Relaxed structures from a DFT study of these cases:
- bulk polar (Pca21) Hf0.5Zr0.5O2; ordered alloy, stress-free
- bulk bcc W; stress-free
- a shorted capacitor of polar (Pca21) Hf0.5Zr0.5O2 (001) between W(110) electrodes; 8 cation planes thick, ordered alloy, bcc W strained to fit the film, abrupt single-domain model

They can include metastable forms, forms that only their symmetry keeps from distorting, and reference structures, such as a clean host or a free molecule. Many lattices were held, and may come from another functional. Learned potentials proposed many of the starting structures, and made any amorphous part.

A periodic stack of film and electrode (24 Hf, 96 O, 55 W and 24 Zr atoms), relaxed in r2SCAN+rVV10 with its third lattice vector free:
199
Lattice="5.2453 0 0 0.0046 15.1053 0 -0.2036 3.6909 31.7813" pbc="T T T"
Zr 2.594 7.596 0.007
Zr 2.536 12.688 0.027
Hf 5.144 10.048 0.066
O 0.81 6.661 0.599
O 3.44 0.996 0.672
O 3.441 11.001 0.688
O 0.823 11.698 0.731
O 0.808 1.599 0.775
O 3.486 6.015 0.761
O 1.464 9.041 1.115
O 1.44 14.122 1.127
O 4.061 3.576 1.182
O 1.416 4.077 1.181
O 4.108 8.64 1.226
O 4.116 13.661 1.16
Hf 0.221 2.66 2.495
Zr 2.851 4.963 2.515
Hf 0.237 7.638 2.47
Zr 2.846 10.023 2.508
Hf 0.226 12.733 2.493
Zr 2.848 15.113 2.461
O 2.001 6.705 3.14
O 4.607 0.963 3.193
O 1.985 1.687 3.191
O 4.632 5.972 3.204
O 4.619 11.019 3.175
O 1.994 11.748 3.158
O 3.926 3.612 3.747
O 1.281 4.026 3.745
O 3.922 8.646 3.736
O 1.267 9.044 3.7
O 3.912 13.704 3.707
O 1.275 14.104 3.707
Zr 2.509 2.636 5.043
Hf 5.137 4.977 5.033
Zr 2.517 7.668 5.02
Hf 5.135 10.01 5.009
Zr 2.519 12.714 5.009
Hf 5.134 15.055 5.005
O 3.368 0.911 5.677
O 0.733 1.656 5.703
O 3.365 5.945 5.67
O 0.743 6.693 5.696
O 3.372 10.98 5.658
O 0.741 11.726 5.677
O 1.441 14.089 6.249
O 4.079 3.607 6.277
O 1.434 4.021 6.276
O 4.083 8.639 6.268
O 1.439 9.056 6.255
O 4.087 13.673 6.252
Hf 0.226 2.651 7.548
Hf 0.235 7.691 7.544
Zr 2.858 10.025 7.546
Hf 0.232 12.717 7.527
Zr 2.852 15.058 7.542
Zr 2.849 4.996 7.558
O 2.003 1.691 8.179
O 4.635 5.972 8.207
O 2.004 6.732 8.19
O 4.633 11 8.205
O 2.007 11.76 8.168
O 4.63 16.038 8.209
O 3.931 3.615 8.797
O 1.285 4.029 8.797
O 3.936 8.643 8.802
O 1.292 9.066 8.803
O 3.932 13.675 8.782
O 1.286 14.093 8.781
Zr 2.514 2.64 10.066
Hf 5.135 4.987 10.066
Zr 2.513 7.683 10.086
Hf 5.131 10.006 10.074
Zr 2.515 12.7 10.062
Hf 5.135 15.041 10.051
O 0.723 1.667 10.704
O 3.352 5.933 10.689
O 0.728 6.712 10.726
O 3.353 10.957 10.694
O 0.724 11.74 10.698
O 3.36 16.001 10.691
O 4.072 3.605 11.318
O 1.433 4.024 11.313
O 4.074 8.628 11.341
O 4.078 13.664 11.308
O 1.431 14.089 11.307
O 1.427 9.065 11.352
Hf 0.23 2.646 12.557
Zr 2.855 4.997 12.591
Hf 0.247 7.688 12.605
Zr 2.871 10.026 12.616
Hf 0.235 12.704 12.569
Zr 2.859 15.043 12.575
O 2.004 1.691 13.176
O 4.674 5.921 13.186
O 2.04 6.76 13.191
O 4.679 10.948 13.193
O 2.039 11.796 13.153
O 4.645 16.018 13.204
O 1.302 4.017 13.829
O 3.942 13.652 13.831
O 1.291 14.102 13.839
O 3.947 3.579 13.851
O 3.971 8.611 13.88
O 1.324 9.077 13.917
Zr 2.496 2.58 15.074
Hf 5.125 4.939 15.061
Zr 2.511 7.691 15.139
Hf 5.123 10.013 15.127
Zr 2.476 12.744 15.089
Hf 5.105 15.048 15.079
O 3.366 5.915 15.607
O 0.714 6.715 15.645
O 3.312 10.959 15.564
O 0.708 11.77 15.614
O 3.298 15.934 15.631
O 0.687 16.763 15.73
O 4.004 3.629 16.422
O 1.404 3.92 16.356
O 4.003 8.711 16.424
O 4.041 13.635 16.385
O 1.332 14.153 16.408
O 1.363 8.999 16.561
Hf 0.084 7.55 17.543
Hf 0.18 2.682 17.586
Zr 2.767 4.975 17.58
Zr 2.82 10.183 17.559
Hf 0.239 12.735 17.572
Zr 2.891 14.875 17.66
O 4.811 10.855 17.92
O 2.192 12.113 17.878
O 0.836 5.72 18.01
O 3.413 6.852 18.036
O 4.188 16.324 18.087
O 1.547 16.409 18.475
W 0.796 5.386 20.008
W 4.965 10.84 19.982
W 2.196 12.324 19.979
W 3.275 6.843 20.061
W 4.132 16.418 20.136
W 1.396 2.691 20.156
W 3.724 4.043 20.182
W 4.52 13.662 20.17
W 1.604 15.036 20.161
W 0.332 8.194 20.319
W 2.656 9.535 20.297
W 5.1 3.369 22.337
W 2.233 4.751 22.321
W 4.616 6.094 22.347
W 3.63 11.611 22.319
W 0.766 12.946 22.292
W 3.142 14.339 22.312
W 0.298 15.73 22.329
W 1.749 7.437 22.355
W 4.121 8.866 22.372
W 1.255 10.28 22.352
W 2.69 17.096 22.351
W 0.809 5.412 24.54
W 3.188 6.79 24.54
W 0.321 8.18 24.541
W 2.675 9.55 24.549
W 5.058 10.932 24.55
W 2.207 12.297 24.528
W 4.576 13.646 24.51
W 1.72 15.021 24.519
W 3.664 4.057 24.564
W 4.106 16.413 24.552
W 1.273 17.789 24.552
W 0.265 15.635 26.629
W 4.641 6.12 26.722
W 1.754 7.494 26.73
W -0.157 3.425 26.778
W 2.22 4.725 26.774
W 4.114 8.887 26.752
W 1.254 10.248 26.768
W 3.611 11.585 26.771
W 0.745 12.963 26.757
W 3.114 14.342 26.783
W 2.751 17.134 26.766
O 0.463 16.68 28.337
W 3.189 6.752 28.812
W 0.393 8.239 28.827
W 3.739 4.214 28.95
W 4.554 13.65 28.856
W 1.628 15.115 28.945
W 2.743 9.485 29.015
W 5.022 10.784 29.014
W 2.155 12.163 28.984
W 0.802 5.495 29.057
W 3.851 16.377 29.111
W 1.448 18.106 29.304
O 1.095 13.605 30.232
O 3.826 12.487 30.433
O 3.127 7.954 30.536
O 3.196 17.93 30.491
O 0.513 7.084 30.551
Zr 2.258 6.34 31.719
Hf 4.884 8.648 31.723
Hf 4.94 3.698 31.762
